Ti3V2Ge3 (P6_3/mcm, #193), gap: HSE06
functional: an index that was given by hand
remark: with an index that was given by hand
reticle-induced offset in best focus between two pitches: 12.2 nm
absorber thickness for OD = 3 at λ = 193 nm: 53 nm
dense L/S contrast of the mask: 92.5 %
index of refraction of the film at 193 nm: 1.13
imaginary refractive index k of the film at 193 nm: 2.12

antiperovskite La3SnC
functional: the bands' velocities (r2SCAN, with PBEsol's spin-orbit correction)
r2SCAN plasma energy including any spin-orbit correction: 2.97 eV

ordered SnSe0.5S0.5 (P2_1/c, #14)
functional: r2SCAN+rVV10
shear modulus: 20 GPa
modulus of elasticity in tension: 50 GPa

BiAl(BO3)2 (C2, #5)
functional: PBE0
E_form: -2.37 eV per atom